First-principles data

Ce7Ni3 [P63mc]; HSE06; magnetic moment per atom 0.88 Bohr magnetons per atom
α-MnS [Fm-3m]; revTPSS (remark: in its own antiferromagnetic order); magnetic moment per atom 0.00 Bohr magnetons per atom
L12 LuPt3; OFR2; magnetic moment per atom 0.00 Bohr magnetons per atom
CoTiO3 (cobalt titanate) [R-3]; revPBE (remark: in its own antiferromagnetic order); magnetic moment per atom 0.00 Bohr magnetons per atom
Ti5Ge3 [P63/mcm]; revPBE; magnetic moment per atom 0.00 Bohr magnetons per atom
TiAl3-type TaPd3; r2SCAN0; magnetic moment per atom 0.00 Bohr magnetons per atom
GdRu2 [P63/mmc]; rVV10; magnetic moment per atom 2.25 Bohr magnetons per atom [expt.: saturation moment per atom = 2.1 μB (MgZn2 type, 0 K)]
hexagonal pentatitanium trisilicide; B3LYP; magnetic moment per atom 0.00 Bohr magnetons per atom
perovskite potassium cobalt fluoride; revPBE+D3 (remark: in its own antiferromagnetic order); magnetic moment per atom 0.00 Bohr magnetons per atom
Mn3B4 [Immm]; optB86b-vdW; magnetic moment per atom 0.30 Bohr magnetons per atom
T′-Nd2CuO4 [I4/mmm]; PBE (remark: 4f moments left out); magnetic moment per atom 0.01 Bohr magnetons per atom
Ni2TiAl [Fm-3m]; MS2 (remark: in its own antiferromagnetic order); magnetic moment per atom 0.00 Bohr magnetons per atom
Bi2MnTe4 (manganese bismuth telluride) [R-3m]; r2SCAN0 (remark: in its own antiferromagnetic order); magnetic moment per atom 0.00 Bohr magnetons per atom
PbFeO(BO3) [Pnma]; r2SCAN0 (remark: in its own antiferromagnetic order); magnetic moment per atom 0.00 Bohr magnetons per atom
CeVO4 (cerium vanadate) [I4_1/amd]; HSE06+D3 (remark: in its own antiferromagnetic order); magnetic moment per atom 0.00 Bohr magnetons per atom
BaFeF4 [Cmc2_1]; r2SCAN+U (remark: in its own antiferromagnetic order); magnetic moment per atom 0.00 Bohr magnetons per atom